Calculated properties

Formula	Space group	System	Method	Remark	Weakest principal component of the chromium-53 hyperfine interaction [MHz]	⁵³Cr principal hyperfine coupling constant (intermediate in magnitude) [MHz]	⁵³Cr hyperfine tensor eigenvalue with the largest absolute value [MHz]	Core spin-polarisation contribution to the ⁵³Cr Fermi contact term [MHz]
ordered Hf<sub>0.5</sub>Zr<sub>0.5</sub>O<sub>2</sub>	Pc	Cr atom occupying a Hf lattice site (Cr<sub>Hf</sub>), polar orthorhombic phase, Hf and Zr in alternate (001) planes, charge -1, spin 3/2, about C1 symmetry, nucleus: Cr with 6 O at 1.94 to 2.21 Å, part of the defect and with the most spin	hybrid DFT (HSE06)	transition-metal guests' couplings missed their lab check; the orbital term is left out, and may be large	28.4	31.0	34.5	55.8